Computed values

We ran SevenNet-0 (machine-learned potential) on Ni2LiIO6 (No. 146) and found that its incompressibility is 75 GPa.